Calculations on a neutral O vacancy defect in YAlO2S (P4mm) (40-atom cell, from the pure elements) with DFT-LDA (remark: doubtful: it includes the strain energy of another functional's geometry) yield an energy of formation of 6.65 eV.

With DFT (PBEsol), we obtain for AuCoS2 (R-3m) an isotropic shear modulus μ (Hill approximation) of 46.50 GPa, a Hill Young's modulus EH of 123.5 GPa, an elastic stiffness constant C11 of 169.2 GPa, an elastic stiffness constant C12 of 64.71 GPa and an elastic stiffness constant C13 of 81.48 GPa.

With HSE12, we obtain for Sc8AgGa2(110) (C2/m) (13.3 Å film) (remark: doubtful: it includes the strain energy of another functional's geometry) a surface energy γ of 1.36 J/m2.

Calculations on a neutral Au vacancy defect in AuInSn (P6_3mc) (24-atom cell, from the pure elements) with PET-OMat-S (machine-learned potential) yield an energy of formation of 0.70 eV.

With optB88-vdW, we obtain for a Br-for-Se substitution (site 5 of 5) in NbW3Se5Te3 (P1) (1 in 10) an electronic density of states near the Fermi level (within about 0.4 eV) of 0.367 states/eV per atom.

With HSEsol, we obtain for a (100) film of Fe3Ir8 (about 8 Å thick ({510} on the underlying cubic axes), with Co for the outermost Ir) (remark: doubtful) a workfunction of 4.94 eV.

With DFT (PBEsol), we obtain for ordered In0.25Al0.75P0.5Sb0.5(11-20) (P3m1) (8.3 Å film) a surface energy γ of 0.55 J/m2.

Calculations on Ba2Hf2ZrO8 (C2/m) with DFT (PBEsol) yield an elastic-constant Debye temperature TD of 331.1 K and a maximum zone-centre vibrational frequency of the computational cell of 643.5 cm^-1.

With DFT (PBEsol), we obtain for In5AlAs6 (P-1) an electronic density of states near the Fermi level (within about 0.4 eV) of 0.494 states/eV per atom.

Calculations on Ta4NbAu (Amm2) with SevenNet-l3i5 (machine-learned potential) yield an isotropic shear modulus μ (Hill approximation) of 24.62 GPa, a Hill Young's modulus EH of 70.82 GPa, a maximum zone-centre vibrational frequency of the computational cell of 160.8 cm^-1, an energy relative to the composition-weighted average of Nb5Au and Ta5Au in their Cmmm forms of 0.531 meV per atom, a Poisson's ratio νH in the Hill approximation of 0.438 and a longitudinal wave speed cL in a polycrystal of 3.815 km s⁻¹.

Calculations on Au3In3Sn (R-3) with r2SCAN meta-GGA yield an electronic density of states near the Fermi level (within about 0.4 eV) of 0.379 states/eV per atom.

Calculations on Bi substituting for Sb (8-fold site) in RbSb (P21/c) (1 in 16) with DFT (PBEsol) yield a substitution energy of 0.17 eV.

With r2SCAN meta-GGA, we obtain for ordered AlP0.2As0.2Sb0.6 (R3m) a lattice parameter a of 4.199 Å and a c lattice constant of 51.54 Å.

Calculations on TaHf2S4Te2 (Cm) with HSE06+D3(BJ) yield an electronic density of states near the Fermi level (within about 0.4 eV) of 0.395 states/eV per atom.

With DFT (PBEsol), we obtain for a neutral As vacancy defect (site 2 of 3) in ordered AlP0.25As0.375Sb0.375 (Cm) (32-atom cell) (remark: doubtful) a net spin magnetization integrated over the cell of 0.110 Bohr magnetons and a largest on-site spin moment of 0.021 Bohr magnetons.

With DFT (PBEsol), we obtain for LiCaBi(001) (Pnma) (12.6 Å film) a nearest-neighbor distance averaged over all atoms of 2.923 Å, a film thickness t from the outermost nuclear positions of 11.17 Å and a min. internuclear distance of 2.765 Å.

With r2SCAN+rVV10, we obtain for a Ni-for-Nb substitution in NbAu2 (P6/mmm) (1 in 9) (remark: doubtful) a substitution energy of 1.81 eV.

Calculations on Cs2AgAuBr6 (I4/mmm) with DFT (PBEsol) yield a directional harmonic mean hole mass ⟨1/mh*⟩⁻¹ of 0.238 m_0.

With DFT (PBEsol), we obtain for AgSnSb(110) (F-43m) (11.9 Å film) a calculated energy band gap of 0.00 eV.

With r2SCAN meta-GGA, we obtain for a C-for-B substitution in YRh2NiB (P2/m) (1 in 6) an electronic density of states near the Fermi level (within about 0.4 eV) of 0.287 states/eV per atom.

With HSE06 hybrid DFT, we obtain for the (100) surface of YSeF (P4/nmm) (11.5 Å film) a calculated energy band gap of 2.41 eV.

With HSE06 hybrid DFT, we obtain for HfTiSi(10-10) (P-62m) (18.0 Å film) a calculated energy band gap of 0.00 eV.

Calculations on a sheet of TaMoS2Te2 with HSEsol yield an electronic density of states near the Fermi level (within about 0.4 eV) of 0.403 states/eV per atom.

Calculations on a S-for-Se substitution in a sheet of SbSeCl (1 in 10) with HISS yield a calculated largest energy gap near the Fermi level of 2.143 eV and a calculated occupied-unoccupied gap of 2.143 eV.

With DFT (PBEsol), we obtain for Y substituting for W in W (Im-3m) (1 in 32) an electronic density of states near the Fermi level (within about 0.4 eV) of 0.443 states/eV per atom.

With SevenNet-0 (machine-learned potential), we obtain for Sc6ReO12(11-20) (R-3) (9.2 Å film) a surface energy γ of 1.01 J/m2.

With r2SCAN meta-GGA, we obtain for Ir2Ni(001) (I4/mmm) (16.2 Å film) a nearest-neighbor distance averaged over all atoms of 2.574 Å, a film thickness t from the outermost nuclear positions of 14.22 Å and a min. internuclear distance of 2.542 Å.

With HSE12s, we obtain for V5RhPt4 (P4/mmm) an electronic density of states near the Fermi level (within about 0.2 eV) of 0.572 states/eV per atom.

With r2SCAN meta-GGA, we obtain for KSeO4 (P-1) a mass per unit volume of 2.960 g/cm³, a nearest-neighbor distance averaged over all atoms of 1.779 Å, a lattice parameter a of 5.247 Å, a cell length b of 5.953 Å, a c lattice constant of 7.127 Å and a mean nearest-neighbour (NN) distance of selenium for a coordination number of 3 of 1.624 Å.

With r2SCAN+rVV10, we obtain for a Ga-for-Co substitution in MnCoPt6 (P4/mmm) (1 in 4) (remark: not the ground state) an electronic density of states near the Fermi level (within about 0.4 eV) of 0.740 states/eV per atom, a near-EF spin polarization of -2.56 % and a largest on-site spin moment of 4.171 Bohr magnetons.

With HSE06 hybrid DFT, we obtain for a Fe-for-Zn substitution in wurtzite-stannite copper zinc silicon selenide (1 in 4) a lattice parameter a of 7.801 Å, a cell length b of 6.821 Å, a c lattice constant of 6.485 Å, a mean dopant–neighbour distance over the 4 closest atoms of 2.498 Å and a volumetric strain based on volume per atom of 0.187 %.

With HSE06 hybrid DFT, we obtain for LaAgF4(101) (P4/mmm) (6.6 Å film) an E_vac − E_CBM of 2.69 eV.